formula & symmetry & case & functional & remark & result \\
\hline
TiSiO4(100) & Cmmm & 15.7 Å film & PW91 & - & ionization energy 7.58 eV \\
LaPd2Ge2(100) & I4/mmm & 6.6 Å film & GGA-PBE & - & work function 3.91 eV \\
TaNb2HfC3(11-20) & R3m & 6.3 Å film & GGA-PBE & - & work function 3.62 eV \\
GeSi2(001) & C2/m & 3.8 Å film, hydrogen-capped & vdW-DF-cx & - & ionization energy 5.00 eV \\
tetragonal SiS2(110) & - & 11.7 Å film & GGA-PBEsol & - & ionization energy 6.73 eV \\
IrCoCuAl3 & P4mm & Cd substituting for Al (next to 4 Cu and 4 Ir), 1 in 12 & r²SCAN & - & substitution energy 1.73 eV \\
Mg2SnSiN4 & I-4 & Cu_Mg (site 1 of 2), 1 in 8 & AM05 & doubtful & net spin moment of the cell 0.124 μB; largest spin moment on one atom 0.054 μB \\
NiAs-type CrSb(11-20) & - & 5.9 Å film & GGA-PBE & - & work function 4.28 eV \\
Cs2PtF6 & Fm-3m & - & LDA & doubtful & hole mass (harmonic mean over directions) 7.186 m_e \\
WGeSi & I4mm & - & PET-MAD-S 1.6 (machine-learned potential) & - & volume 14.2 Å³ per atom \\
ZrNbMo2S8 & P3m1 & Fe substituting for Mo (site 2 of 2), 1 in 6 & vdW-DF-C09 & doubtful: it includes the strain energy of another functional's geometry & substitution energy 2.81 eV \\
FePt2Ni & Pmmm & - & MACE-MPA-0 (machine-learned potential) & - & formation energy -0.20 eV per atom \\